r²SCAN+rVV10 gives a short-circuited Ag(001)/PbTiO3(001)/Ag(001) capacitor with a tetragonal P4mm film (16 cation layers, TiO2 below, PbO above, fcc Ag lattice-matched to the film, abrupt interfaces, monodomain, polarization oriented toward the top interface) (remark: not checked against measurements; the electrode is strained by up to 5.0%; sensitive to the k-mesh; a band edge is near the Fermi level in r2SCAN+rVV10, so carriers may spill into the film) an electric displacement field in the film's middle of 75.0 μC/cm².
r²SCAN+rVV10 gives a shorted capacitor of polar (Pca21) ZrO2 (111) between Cr(111) electrodes (6 cation planes thick, bcc Cr strained to fit the film, abrupt single-domain model, polarization counted from cubic fluorite) (remark: not checked against measurements; the electrode is strained by up to 6.5%; an electrode reconstructed; sensitive to spin) an electric displacement field in the film's middle of 39.7 μC/cm².